{"formula": "In4GeS3", "sg": "No. 139", "xc": "PET-OMat-S (machine-learned potential)", "remark": "without LO-TO splitting", "top zone-centre optical mode [cm⁻¹]": 197}
{"formula": "LiSe", "sg": "No. 71", "xc": "r2SCAN+D3(BJ)", "remark": "doubtful: it includes the strain energy of another functional's geometry", "E_form [eV per atom]": -1.00}
{"formula": "Sr2CdAsSb", "sg": "No. 36", "case": "+1.5% biaxial strain in the (010) plane, other dimensions held", "xc": "r²SCAN", "strain energy [meV per atom]": 4.281, "⟨σ∥⟩ (tension positive) [GPa]": 1.401}
{"formula": "Si4C3Ge", "sg": "No. 25", "case": "+2% biaxial strain in the (001) plane, other dimensions held", "xc": "PBEsol", "density of states within about 0.2 eV of the Fermi energy [states/eV per atom]": 0.102, "⟨σ∥⟩ (tension positive) [GPa]": 7.199}